Simulation summary

DFT-HSE06 predicts that Zn2CdHgTeSe3 (space group Cm) has an excess enthalpy over a mechanical mixture of I-42m Zn₂CdHgSe₄ and I-42m Zn₂CdHgTe₄ of 9.693 meV/atom.

SevenNet-l3i5 (machine-learned potential) gives the monoclinic SnCuSbSe₃(110) surface (space group P2₁/m) (10.7 Å thick film) a surface energy γ of 0.08 J/m2.